Calculated properties

Zn2SnO4 (P4122) with W on 12.5% of the Zn sites (3.1×10²¹ cm⁻³), periodic array of neutral dopants, site beside 6 O, at the undoped r2SCAN lattice, a competing form, site symmetry 1 by r²SCAN (remark: not checked against measurements) -> energy relative to the preferred form with site symmetry 2 0.49 eV, mean nearest-neighbor distance of W 2.131 Å, shortest nearest-neighbor distance of W 1.810 Å, longest nearest-neighbor distance of W 2.397 Å, displacement of W from the lattice site 0.31 Å